Computed values

AlOCl [Pca21] was studied in r2SCAN+rVV10 with independent particles and G0W0's gap, where absorption reaches 1 per μm, where its photon energy at which the absorption coefficient reaches 1 μm⁻¹ equals 7.80 eV. Within r2SCAN, MoSiP [C2/m] is found to have an enthalpy of formation of -0.35 eV per atom. Within PBEsol, Th2O2Te3 [P4mm] (wavelength: 633, thickness: 10) is found to have a chroma C* of 1, a flat-surface absorptance averaged over the solar spectrum of 52 %, a luminous transmittance in daylight (10 nm film) of 55 %, a hyperbolic bandwidth of 1.33 eV and a variation of reflectance R with polarisation at 633 nm of 8 points. HgPdCl6 [R-3] was studied in r2SCAN+rVV10, where its magnetic moment per atom equals 0.00 μB per atom. BaPdSb3 [Pm-3m] was studied in PBEsol, where its enthalpy of formation equals -0.33 eV per atom. GaBr2 [Pnna] was studied in r2SCAN+rVV10, where its magnetic moment per atom equals 0.00 μB per atom. LiCa4B3O9 [C2] was studied in a learned potential, harmonic, on a structure that the potential relaxed and DFT didn't, where its lowest Γ-point optical phonon frequency from a machine-learned potential (negative if imaginary) equals -13 cm⁻¹, its ω_max(Γ) (MLIP, no LO-TO splitting) equals 1334 cm⁻¹, its lowest cell-doubling zone-boundary phonon frequency (MLIP, imaginary modes shown as negative) equals -84 cm⁻¹, its wavenumber of the largest imaginary mode from a machine-learned force field (written as negative, 0 if absent) equals -84 cm⁻¹ and its upper limit of the phonon spectrum predicted by an ML potential equals 1437 cm⁻¹. Li3(N3)Cl2 [C2/m] was studied in r2SCAN, where its static dielectric constant κ equals 11.8.